{"compound": "cubic Fr₃SbTe₃", "space_group": "P2₁3, #198", "method": "HSE", "calculated minimum vertical gap between the valence and conduction bands [eV]": 2.44}
{"compound": "rhombohedral RbLuO₂", "space_group": "R-3m, #166", "method": "HSE", "calculated minimum vertical gap between the valence and conduction bands [eV]": 5.25}
{"compound": "cubic HfRu(CN)₆", "space_group": "Fm-3m, #225", "method": "HSE", "calculated minimum vertical gap between the valence and conduction bands [eV]": 4.03, "bandgap calculated with spin–orbit coupling (SOC) [eV]": 3.73}
{"compound": "Ca3Al2Si3O12", "space_group": "Ia-3d", "method": "HSE", "calculated minimum vertical gap between the valence and conduction bands [eV]": 7.08}